Computed values

| formula | symmetry | system | theory | result |
|---|---|---|---|---|
| wurtzite aluminum nitride | P6₃mc, no. 186 | (Zn_Al + Ca_Al) complex, charge 0, spin 1, about C1 symmetry, nucleus: Al with 4 N at 1.86 to 1.90 Å, 1.9 Å from the atom with the most spin, the higher in isotropic coupling's size of 2 such | PBEsol on HSE06 geometries | quadrupole coupling constant C_Q(²⁷Al) 4.50 MHz; atomic spin population (Voronoi partitioning) -0.001 electrons |
| θ-Al2O3 | C2/m | F on O's site next to N on O's site, charge +1, spin 1/2, on the O site with 3 Al at a mean 1.83 Å and the O site with 3 Al at a mean 1.79 Å, about C1 symmetry, nucleus: Al with 3 O at 1.75 to 1.79 Å and 1 N at 1.84 Å, 1.84 Å from the atom with the most spin | HSE06 | quadrupole coupling constant C_Q(²⁷Al) 5.23 MHz; EFG asymmetry parameter η 0.39; atomic spin population (Voronoi partitioning) 0.003 electrons; s-orbital spin population in the atom's PAW sphere -0.004 electrons; N_p↑ − N_p↓ in the atom's PAW sphere -0.004 electrons; N_d↑ − N_d↓ in the atom's PAW sphere 0.004 electrons |